First-principles data

Q: What does DFT (r2SCAN) give for La4Ag2N (space group I4/mmm)?
A: The magnetic moment is 0.1 μ_B/atom.

Q: What does DFT (r2SCAN) give for WCrAl (space group P3m1, trigonal)?
A: The magnetic moment is 0.0 μ_B/atom.

Task: estimate the DFT (r2SCAN) result for Ti4SbAs2P (space group P-3m1, trigonal).
Answer: magnetic moment 0.0 μ_B/atom

Task: estimate the DFT (r2SCAN) result for AlNpO3 (space group R-3c, rhombohedral).
Answer: magnetic moment 0.0 μ_B/atom